Calculated properties

crystal, symmetry, system, theory, remark, formation enthalpy [eV]
ordered AlP0.25Sb0.75, No. 160, "neutral Sb_P center, relative to the pure elements, supercell of 32 atoms", PBEsol, -, 0.46
ordered In0.5Ga0.5S, No. 186, "neutral Va_Ga center, relative to the pure elements, supercell of 32 atoms", MACE-MPA-0+D3(BJ) (machine-learned potential), -, 2.57
CrZr2TaC4, No. 65, "neutral Va_C center (next to 1 Cr, 1 Ta and 4 Zr), relative to the pure elements, supercell of 32 atoms", PBEsol, -, 0.52
TeP2O6F2, No. 147, "neutral Va_F center, relative to the pure elements, supercell of 33 atoms", r2SCAN+D3(BJ), -, 5.13
Zr3Ti2Pt3, P63/mcm, "neutral Pt vacancy, 32-atom cell, from the pure elements", HSE06, doubtful: it includes the strain energy of another functional's geometry, 4.75
Ga6AlAsSb6, No. 44, "neutral Al_i center, relative to the pure elements, supercell of 28 atoms", HSE06, doubtful: it includes the strain energy of another functional's geometry, 2.82
LaYNiCu, No. 38, "neutral Va_Y center, relative to the pure elements, supercell of 24 atoms", MACE-MPA-0 (machine-learned potential), -, 2.03
Cs4TlBi3, Pmm2, "neutral Tl vacancy, 32-atom cell, from the pure elements", HSE06, doubtful: it includes the strain energy of another functional's geometry, 0.90
PtAgF6, No. 148, "neutral H_i center, relative to the pure elements, supercell of 32 atoms", PET-MAD-S 1.6 (machine-learned potential), -, -1.68
Cd2Hg5Te7, I-4m2, "neutral Cd vacancy, 28-atom cell, from the pure elements", LDA, doubtful: it includes the strain energy of another functional's geometry, 2.57
VPt2SSe5, -, "neutral Va_Pt center (next to 6 Se) in a sheet, relative to the pure elements, supercell of 27 atoms", r2SCAN, -, 2.45
Cd2Zn4S3Se3, No. 6, "neutral Va_Zn center (site 2 of 4), relative to the pure elements, supercell of 24 atoms", HSE06, doubtful: it includes the strain energy of another functional's geometry, 4.79